Simulation summary

compound  space group  system  method  remark  result
AlInMgO4  R3m  -1% uniaxial strain parallel to [0001]  r²SCAN  -  avg. transverse strain ε_T 0.301 %
ordered Rb0.5K0.5LiSe  P4mm  -  r²SCAN+D3(BJ)  -  electron band mass 0.30 mₑ
Pt3MoMg2  P4/mmm  -  HSE06  -  atomic volume 15.3 Å^3/atom
ordered BeZn1.5Cd0.5SeSTe  P1  -  HSE06  doubtful  directionally averaged hole effective mass (harmonic mean) 0.503 mₑ